{"formula": "BaRhIrSi2", "sg": "I-4m2", "xc": "DFT (r2SCAN)", "intensity reflection coefficient at 450 nm [%]": 41, "intensity reflection coefficient at 550 nm [%]": 41, "intensity reflection coefficient at 633 nm [%]": 51, "intensity reflection coefficient at 650 nm [%]": 53}
{"formula": "Ir5ZnGa4", "sg": "P4/mmm", "xc": "DFT (r2SCAN)", "intensity reflection coefficient at 450 nm [%]": 45, "intensity reflection coefficient at 550 nm [%]": 46, "intensity reflection coefficient at 633 nm [%]": 49, "intensity reflection coefficient at 650 nm [%]": 50}
{"formula": "Hf4SiAs", "sg": "P4/mcc", "xc": "DFT (r2SCAN)", "intensity reflection coefficient at 450 nm [%]": 45, "intensity reflection coefficient at 550 nm [%]": 52, "intensity reflection coefficient at 633 nm [%]": 52, "intensity reflection coefficient at 650 nm [%]": 52}
{"formula": "Zr4GaC2P", "sg": "P-6m2", "xc": "DFT (r2SCAN)", "intensity reflection coefficient at 450 nm [%]": 43, "intensity reflection coefficient at 550 nm [%]": 44, "intensity reflection coefficient at 633 nm [%]": 44, "intensity reflection coefficient at 650 nm [%]": 45}
{"formula": "Pt3Sn4", "sg": "R-3m", "xc": "DFT (r2SCAN)", "intensity reflection coefficient at 450 nm [%]": 57, "intensity reflection coefficient at 550 nm [%]": 53, "intensity reflection coefficient at 633 nm [%]": 56, "intensity reflection coefficient at 650 nm [%]": 56}
{"formula": "Nb5WMn4", "sg": "P4/mmm", "xc": "DFT (r2SCAN)", "intensity reflection coefficient at 450 nm [%]": 61, "intensity reflection coefficient at 550 nm [%]": 62, "intensity reflection coefficient at 633 nm [%]": 63, "intensity reflection coefficient at 650 nm [%]": 63}
{"formula": "La6Ge2PS3", "sg": "C2/m", "xc": "r²SCAN+rVV10", "intensity reflection coefficient at 450 nm [%]": 31, "intensity reflection coefficient at 550 nm [%]": 27, "intensity reflection coefficient at 633 nm [%]": 29, "intensity reflection coefficient at 650 nm [%]": 29}
{"formula": "Ti2MoRh", "sg": "P4/mmm", "xc": "DFT (r2SCAN)", "intensity reflection coefficient at 450 nm [%]": 52, "intensity reflection coefficient at 550 nm [%]": 58, "intensity reflection coefficient at 633 nm [%]": 63, "intensity reflection coefficient at 650 nm [%]": 64}
{"formula": "Ba2FeReO6", "sg": "I4/mmm", "xc": "r²SCAN+U", "intensity reflection coefficient at 450 nm [%]": 17, "intensity reflection coefficient at 550 nm [%]": 16, "intensity reflection coefficient at 633 nm [%]": 11, "intensity reflection coefficient at 650 nm [%]": 10}
{"formula": "Ni2SnTe", "sg": "P-6m2", "xc": "DFT (r2SCAN)", "intensity reflection coefficient at 450 nm [%]": 48, "intensity reflection coefficient at 550 nm [%]": 48, "intensity reflection coefficient at 633 nm [%]": 49, "intensity reflection coefficient at 650 nm [%]": 49}
{"formula": "SrMg2AuSi", "sg": "I4mm", "xc": "DFT (r2SCAN)", "intensity reflection coefficient at 450 nm [%]": 57, "intensity reflection coefficient at 550 nm [%]": 56, "intensity reflection coefficient at 633 nm [%]": 51, "intensity reflection coefficient at 650 nm [%]": 50}
{"formula": "Cu3Ga", "sg": "P63/mmc", "xc": "DFT (r2SCAN)", "intensity reflection coefficient at 450 nm [%]": 47, "intensity reflection coefficient at 550 nm [%]": 58, "intensity reflection coefficient at 633 nm [%]": 82, "intensity reflection coefficient at 650 nm [%]": 84}
{"formula": "V2Rh9Cu", "sg": "P4/mmm", "xc": "DFT (r2SCAN)", "intensity reflection coefficient at 450 nm [%]": 75, "intensity reflection coefficient at 550 nm [%]": 76, "intensity reflection coefficient at 633 nm [%]": 78, "intensity reflection coefficient at 650 nm [%]": 77}
{"formula": "SrGa2Ge2", "sg": "P-3m1", "xc": "DFT (r2SCAN)", "intensity reflection coefficient at 450 nm [%]": 56, "intensity reflection coefficient at 550 nm [%]": 46, "intensity reflection coefficient at 633 nm [%]": 47, "intensity reflection coefficient at 650 nm [%]": 47}
{"formula": "RhPtSb4", "sg": "P21/c", "xc": "DFT (r2SCAN)", "intensity reflection coefficient at 450 nm [%]": 57, "intensity reflection coefficient at 550 nm [%]": 56, "intensity reflection coefficient at 633 nm [%]": 54, "intensity reflection coefficient at 650 nm [%]": 54}
{"formula": "Tl2Ag2Se3S", "sg": "C2", "xc": "r²SCAN+rVV10", "intensity reflection coefficient at 450 nm [%]": 26, "intensity reflection coefficient at 550 nm [%]": 31, "intensity reflection coefficient at 633 nm [%]": 32, "intensity reflection coefficient at 650 nm [%]": 33}
{"formula": "Mg11Cu4Zn9", "sg": "Cmmm", "xc": "DFT (r2SCAN)", "intensity reflection coefficient at 450 nm [%]": 82, "intensity reflection coefficient at 550 nm [%]": 84, "intensity reflection coefficient at 633 nm [%]": 84, "intensity reflection coefficient at 650 nm [%]": 83}
{"formula": "TbRh2Si2", "sg": "I4/mmm", "xc": "DFT (r2SCAN)", "intensity reflection coefficient at 450 nm [%]": 40, "intensity reflection coefficient at 550 nm [%]": 55, "intensity reflection coefficient at 633 nm [%]": 56, "intensity reflection coefficient at 650 nm [%]": 58}
{"formula": "AuRh2Te4", "sg": "C2/m", "xc": "DFT (r2SCAN)", "intensity reflection coefficient at 450 nm [%]": 49, "intensity reflection coefficient at 550 nm [%]": 57, "intensity reflection coefficient at 633 nm [%]": 55, "intensity reflection coefficient at 650 nm [%]": 54}
{"formula": "CaAlAs", "sg": "Cmcm", "xc": "DFT (r2SCAN)", "intensity reflection coefficient at 450 nm [%]": 42, "intensity reflection coefficient at 550 nm [%]": 37, "intensity reflection coefficient at 633 nm [%]": 36, "intensity reflection coefficient at 650 nm [%]": 35}
{"formula": "ZrMo4", "sg": "I4/m", "xc": "DFT (r2SCAN)", "intensity reflection coefficient at 450 nm [%]": 58, "intensity reflection coefficient at 550 nm [%]": 59, "intensity reflection coefficient at 633 nm [%]": 61, "intensity reflection coefficient at 650 nm [%]": 62}
{"formula": "Ca2Au6In3", "sg": "Cmmm", "xc": "DFT (r2SCAN)", "intensity reflection coefficient at 450 nm [%]": 70, "intensity reflection coefficient at 550 nm [%]": 75, "intensity reflection coefficient at 633 nm [%]": 76, "intensity reflection coefficient at 650 nm [%]": 77}
{"formula": "Y2Au3GaAl4", "sg": "P-4m2", "xc": "DFT (r2SCAN)", "intensity reflection coefficient at 450 nm [%]": 50, "intensity reflection coefficient at 550 nm [%]": 49, "intensity reflection coefficient at 633 nm [%]": 51, "intensity reflection coefficient at 650 nm [%]": 52}
{"formula": "Sr3Pt8In", "sg": "R3m", "xc": "DFT (r2SCAN)", "intensity reflection coefficient at 450 nm [%]": 53, "intensity reflection coefficient at 550 nm [%]": 55, "intensity reflection coefficient at 633 nm [%]": 58, "intensity reflection coefficient at 650 nm [%]": 58}
{"formula": "AuSb", "sg": "P63/mmc", "xc": "DFT (r2SCAN)", "intensity reflection coefficient at 450 nm [%]": 62, "intensity reflection coefficient at 550 nm [%]": 67, "intensity reflection coefficient at 633 nm [%]": 69, "intensity reflection coefficient at 650 nm [%]": 69}
{"formula": "PdPtAg2", "sg": "R3m", "xc": "DFT (r2SCAN)", "intensity reflection coefficient at 450 nm [%]": 52, "intensity reflection coefficient at 550 nm [%]": 57, "intensity reflection coefficient at 633 nm [%]": 62, "intensity reflection coefficient at 650 nm [%]": 63}
{"formula": "LaBi2Sb2", "sg": "Cmcm", "xc": "r²SCAN+rVV10", "intensity reflection coefficient at 450 nm [%]": 58, "intensity reflection coefficient at 550 nm [%]": 59, "intensity reflection coefficient at 633 nm [%]": 61, "intensity reflection coefficient at 650 nm [%]": 61}
{"formula": "Pd5Zn2Al", "sg": "I4/mmm", "xc": "DFT (r2SCAN)", "intensity reflection coefficient at 450 nm [%]": 56, "intensity reflection coefficient at 550 nm [%]": 62, "intensity reflection coefficient at 633 nm [%]": 64, "intensity reflection coefficient at 650 nm [%]": 64}
{"formula": "La4COS2", "sg": "P2/m", "xc": "DFT (r2SCAN)", "intensity reflection coefficient at 450 nm [%]": 18, "intensity reflection coefficient at 550 nm [%]": 17, "intensity reflection coefficient at 633 nm [%]": 25, "intensity reflection coefficient at 650 nm [%]": 25}
{"formula": "Ti3AlO", "sg": "Pm-3m", "xc": "DFT (r2SCAN)", "intensity reflection coefficient at 450 nm [%]": 54, "intensity reflection coefficient at 550 nm [%]": 58, "intensity reflection coefficient at 633 nm [%]": 51, "intensity reflection coefficient at 650 nm [%]": 51}
{"formula": "La5Cu4Ag", "sg": "P4/mmm", "xc": "DFT (r2SCAN)", "intensity reflection coefficient at 450 nm [%]": 50, "intensity reflection coefficient at 550 nm [%]": 49, "intensity reflection coefficient at 633 nm [%]": 52, "intensity reflection coefficient at 650 nm [%]": 53}
{"formula": "Zr2Ni3Ge", "sg": "P63/mmc", "xc": "DFT (r2SCAN)", "intensity reflection coefficient at 450 nm [%]": 54, "intensity reflection coefficient at 550 nm [%]": 58, "intensity reflection coefficient at 633 nm [%]": 59, "intensity reflection coefficient at 650 nm [%]": 59}